DFT results

orthorhombic Al₆Re (Cmcm, no. 63), 0.2 atomic percent excess rhenium by PBEsol + dilute-defect thermodynamics (remark: the same calculation in r2SCAN missed its lab check on diffusion in compounds; a lower path may exist; may depend on the cell's size) -> Q_2V,eff (∥ b, 300 °C), E_f,2V + E_m,2V 6.79 eV